* Ga3Al3P5As [P3m1, no. 156]: rSCAN hole effective mass (harmonic mean over directions) 0.365 m0
* RuRhCo2 [P3m1, no. 156]: GGA-PBE magnetic moment 0.75 Bohr magnetons per atom
* PdAu7 [Cmmm], -2% uniaxial strain along [100]: GGA-PBEsol volume per atom 16.9 Å³/atom
* Ge2SiC [Pmm2, no. 25]: GGA-PBE density of states N(E) averaged over approximately EF ± 0.2 eV 0.150 states/eV per atom
* ordered LiTa0.5Nb0.5Se3 [R3, no. 146]: GGA-PBE theoretical lowest direct bandgap 0.737 eV
* Si2As2O [Cmc21]: r²SCAN theoretical energy band gap 1.32 eV
* ordered WGe0.5Si1.5 [Cmmm, no. 65]: GGA-PBE theoretical energy band gap 0.00 eV
* Be3MgO4 [I-42m]: PBE+D3(BJ) electron band mass 0.47 m0
* IrNiCu [Fmm2]: PET-OMat-S (machine-learned potential) (remark: without LO-TO splitting) maximum zone-center phonon frequency (no LO-TO splitting) 250 cm^-1
* marcasite-type FeSe2 [Pnnm, no. 58]: GW (G₀W₀@PBE) theoretical lowest direct bandgap 0.828 eV
* InAuSb2 [P-4m2, no. 115]: GGA-PBEsol (remark: doubtful) lattice constant c 6.113 Å
* ordered SrZr0.5Ti0.5O3 [I4/m, no. 87], +1% [001] uniaxial strain, lateral dimensions fixed: GGA-PBEsol static k value 87.7
* RuCoNiAl [F-43m]: GGA-PBEsol elastic tensor component C12 202.7 GPa, elastic tensor component C44 156.2 GPa, largest atomic spin magnetic moment 0.969 Bohr magnetons, ħω_p (directional average) 3.263 eV, direction-averaged ρλ 11.16 10⁻¹⁶ Ω m², Poisson's ratio (Hill) 0.348
* GaP, +2% biaxial (110) strain at constant perpendicular cell length: GGA-PBEsol hole effective mass (harmonic mean over directions) 0.193 m0, strain energy Es 9.590 meV atom⁻¹, average in-plane stress (σxx + σyy)/2 (tensile > 0) 3.848 GPa [lab value: unstrained GaP (F-43m): hole mass 0.5 m_e (mean value)]
* Si3C2Ge [P63mc]: r²SCAN volume per atom 13.1 Å³/atom
* PtSi [Pm-3m, no. 221]: GGA-PBEsol density of states N(E) averaged over approximately EF ± 0.2 eV 0.349 states/eV per atom, Fermi-surface average of vF 9.268 10⁵ m/s
* ordered W0.5Mo0.5Se0.5Te1.5 [P3m1, no. 156]: rev-vdW-DF2 volume per atom 24.3 Å³/atom
* Ti2V2AlN3 [P6_3mc, no. 186], pressure: 12 GPa: GGA-PBE ΔV/V -5.044 %
* RuNiGeSi [P21], -1% uniaxial strain along [010]: GGA-PBE theoretical energy band gap 0.00 eV
* NbZr2O6 [P-3m1, no. 164]: GGA-PBE formation enthalpy -3.02 eV atom⁻¹
* CdSn3O4, 2D form: GGA-PBE (remark: doubtful) ionisation energy 5.06 eV
* SnSi7C8 [P3m1]: GGA-PBE hole effective mass (harmonic mean over directions) 0.618 m0
* rock-salt AgCl [Fm-3m]: GGA-PBEsol Poisson's ratio (Hill) 0.437, polycrystalline P-wave velocity 3.396 km/s, transverse elastic wave velocity in the polycrystal 1.135 km/s, Debye temperature ΘD from the average sound velocity 141.2 K [lab value: Poisson's ratio 0.41 (cerargyrite), longitudinal speed of sound 3.114 km/s (rock salt, 295 K, Hill average of single-crystal elastic constants, ultrasonic pulse), transverse speed of sound 1.206 km/s (rock salt, 300 K, Hill average of single-crystal constants, ultrasonic pulse), Debye temperature 183 K (298 K, calorimetric, fitted to room-temperature data)]
* B6N5P [Amm2, no. 38]: PBE+D3(BJ) cell length a 6.677 Å, b lattice parameter 2.608 Å, lattice constant c 13.79 Å, crystallographic density Dx 2.295 g/cm3, average nearest-neighbor distance ⟨dNN⟩ 1.484 Å
* ordered Si0.5Ge0.5 [P6_3/mmc, no. 194]: r²SCAN density of states N(E) averaged over approximately EF ± 0.2 eV 0.341 states/eV per atom, energy relative to the R-3m phase 459.1 meV atom⁻¹
* NaMgF3 [Pnma], +4.5% uniaxial strain along [100], other dimensions held: PBE+D3 strain energy Es 9.256 meV atom⁻¹, uniaxial stress (+ tensile, − compressive) 5.433 GPa
* Sr2Zn2MnF12 [P-1, no. 2]: r²SCAN largest atomic spin magnetic moment 2.810 Bohr magnetons
* ordered AlAs0.5Sb0.5 [R3m, no. 160], [0001]–[1-100] shear strain: +2.4%: GGA-PBEsol average nearest-neighbor distance ⟨dNN⟩ 2.516 Å, distance from arsenic to the closest atom in its first coordination shell 2.466 Å, longest As–neighbour distance in the first coordination sphere 2.536 Å
* ordered Ba0.5Ca0.5WO4 [I-4, no. 82], pressure: 10 GPa: r²SCAN electron band mass 2.15 m0
* NaCrO2 [C2/m, no. 12], uniaxial [001] strain of -1.5%: GGA-PBEsol cell length a 5.066 Å, b lattice parameter 2.985 Å, lattice constant c 5.509 Å, crystallographic density Dx 4.479 g/cm3, average nearest-neighbor distance ⟨dNN⟩ 2.073 Å, distance from chromium to the closest atom in its first coordination shell 1.999 Å
* RbYCr2O6 [P4/mmm], -2.4% uniaxial strain along [100]: HSEsol theoretical energy band gap 0.00 eV
* SiC [P6_3/mmc, no. 194]: GFN1-xTB (tight binding) theoretical lowest direct bandgap 4.147 eV [lab value: SiC (3C, F-43m): smallest direct gap 6.0 eV (298 K)]